Simulation summary

Task: estimate the MACE-MPA-0+D3(BJ) (machine-learned potential) result for monoclinic Pt2SnHfSe8 (#10) (-1.2% uniaxial strain along [100]) (remark: without LO-TO splitting).
Answer: highest zone-center phonon 230 cm⁻¹

Q: What does DFT (r2SCAN) give for tetragonal PdTi (#123)?
A: The density of states within about 0.4 eV of the Fermi level is 1.220 states/eV per atom and the highest zone-centre vibration of the computed cell is 254.0 cm⁻¹.

Task: estimate the SevenNet-0 (machine-learned potential) result for trigonal MoW5 (#164).
Answer: formation energy -0.02 eV per atom

Task: estimate the r2SCAN+SOC result for cubic CuZnIrTi (#216).
Answer: volume 13.9 Å³ per atom

Q: What does DFT (PBEsol) give for tetragonal Ga2Co (#123) (-2% biaxial strain in the (110) plane)?
A: The electron-phonon coupling constant λ is 0.357 and the electrons' mean free path at 300 K is 11.91 nm.

Task: estimate the DFT (LDA) result for SrO2 (Immm) (+2% uniaxial strain along [100], other dimensions held).
Answer: energy relative to the unstrained cell 2.805 meV/atom and uniaxial stress, positive in tension 3.040 GPa

Task: estimate the DFT (r2SCAN) result for tetragonal Ca2RbCsSb2 (#99) (remark: doubtful).
Answer: hole mass (harmonic mean over directions) 2.766 m_e

Q: What does DD-r2SCANH give for tetragonal MoNaLiO4 (#82)?
A: The theoretical band gap is 8.51 eV.